Q: What does transition-state theory on HSE06-D3(BJ)//r²SCAN+rVV10 give for the reaction OH* + iPrOH → OiPr* + H2O (iPrOH = isopropanol) on non-crystalline SiO2 with 4.1 surface OH groups per square nanometer (1.45 nm² cell, gas at 10 Pa) (remark: r2SCAN+rVV10 missed its lab check on sticking probabilities; one patch of a glass that a learned potential made; the slab has a lower form)?
A: The base-10 logarithm of the per-site net rate in s⁻¹ at 150 °C, assuming no competing reactions is -6.9, the base-10 logarithm of the per-site net rate in s⁻¹ at 250 °C, assuming no competing reactions is -5.8, the base-10 logarithm of the per-site net rate in s⁻¹ at 350 °C, assuming no competing reactions is -5.1 and the base-10 logarithm of the per-site net rate in s⁻¹ at 450 °C, assuming no competing reactions is -4.6.

Q: What does transition-state theory on r²SCAN+rVV10 give for the reaction C3H7Cl2Si* + H2 → C3H8Cl2Si + H* at a full inhibitor layer of trichloro(propyl)silane (bound by Si(nPr)Cl3 + H* → SiC3H7Cl2* + HCl; 2.7 per nm²) on amorphous Al2O3 with 7.2 OH per nm² (1.11 nm² cell, gas at 10 Pa) (remark: this method missed its lab check on layers' densities and losses; a higher saddle may lie on the way; one patch of a glass that a learned potential made; other bonds change too; the loss may only thin the layer; the slab has a lower form)?
A: The base-10 logarithm of the per-site net rate in s⁻¹ at 150 °C, assuming no competing reactions is -21.6, the base-10 logarithm of the per-site net rate in s⁻¹ at 250 °C, assuming no competing reactions is -17.0, the base-10 logarithm of the per-site net rate in s⁻¹ at 350 °C, assuming no competing reactions is -13.9 and the base-10 logarithm of the per-site net rate in s⁻¹ at 450 °C, assuming no competing reactions is -11.7.

Task: estimate the transition-state theory on rev-vdW-DF2//r²SCAN+rVV10 result for the reaction O-H* + Hf(NEtMe)4 → O-Hf(NEtMe)3* + HNEtMe (Hf(NEtMe)4 = tetrakis(ethylmethylamido)hafnium) at a full inhibitor layer of trimethoxy(propyl)silane (bound by Si(nPr)(OMe)3 + H* → SiC5H13O2* + CH4O; 2.5 per nm²), less one molecule per cell, on amorphous HfO2 with 6.7 OH per nm² (1.19 nm² cell, gas at 10 Pa) (remark: not checked against measurements; crowded by its periodic images; one patch of a glass that a learned potential made; with estimated vibrations).
Answer: base-10 logarithm of the per-site net rate in s⁻¹ at 150 °C, assuming no competing reactions -13.7, base-10 logarithm of the per-site net rate in s⁻¹ at 250 °C, assuming no competing reactions -12.3 and base-10 logarithm of the per-site net rate in s⁻¹ at 350 °C, assuming no competing reactions -11.4

Task: estimate the transition-state theory on r²SCAN+rVV10 result for the reaction N-H* + Ru(dmpd)2 → N-Ru(dmpd)* + Hdmpd (Ru(dmpd)2 = bis(2,4-dimethylpentadienyl)ruthenium) at a full inhibitor layer of acetic acid (bound by AcOH + NH2* → C2H3O2* + NH3; 4.3 per nm²), less one molecule per cell, on amorphous Si3N4 with 4.3 NH2 and 4.3 NH per 100 Å² of surface (1.16 nm² cell, gas at 10 Pa) (remark: not checked against measurements; a spectator ligand has slipped on or left its metal; its edge-sharing tetrahedra may be unusually reactive; one patch of a glass that a learned potential made; the slab has a lower form; with estimated vibrations).
Answer: base-10 logarithm of the per-site net rate in s⁻¹ at 150 °C, assuming no competing reactions -28.0, base-10 logarithm of the per-site net rate in s⁻¹ at 250 °C, assuming no competing reactions -23.1 and base-10 logarithm of the per-site net rate in s⁻¹ at 350 °C, assuming no competing reactions -19.7

Q: What does transition-state theory on r²SCAN+rVV10 give for the reaction [C6H5N]H* + Ta(NMe2)5 → [C6H5N]Ta(NMe2)4* + HNMe2 (Ta(NMe2)5 = pentakis(dimethylamido)tantalum) at a full inhibitor layer of aniline (bound by aniline → C6H6N* + ½ H2; 1.9 per nm²) on bare Ru(0001) (1.57 nm² cell, gas at 10 Pa) (remark: not checked against measurements; with estimated vibrations)?
A: The base-10 logarithm of the per-site net rate in s⁻¹ at 150 °C, assuming no competing reactions is -6.0, the base-10 logarithm of the per-site net rate in s⁻¹ at 250 °C, assuming no competing reactions is -6.2 and the base-10 logarithm of the per-site net rate in s⁻¹ at 350 °C, assuming no competing reactions is -6.3.

Task: estimate the transition-state theory on optB88-vdW//r²SCAN+rVV10 result for the reaction Hf(NMe2)4 → Hf(NMe2)3* + NMe2* (Hf(NMe2)4 = tetrakis(dimethylamido)hafnium) at a full inhibitor layer of iodoethane (bound by EtI → C2H4* + I* + ½ H2; 2.7 per nm²) on bare W(110) surface (1.48 nm² cell, gas at 10 Pa) (remark: not checked against measurements; from a constrained structure, not a true saddle; the inhibitors move aside, over an unknown barrier; the product can fall back, so it assumes a further step that takes 1 s; the top may be a constrained point on the way into the layer; with estimated vibrations).
Answer: base-10 logarithm of the per-site net rate in s⁻¹ at 150 °C, assuming no competing reactions -9.8, base-10 logarithm of the per-site net rate in s⁻¹ at 250 °C, assuming no competing reactions -11.7 and base-10 logarithm of the per-site net rate in s⁻¹ at 350 °C, assuming no competing reactions -13.0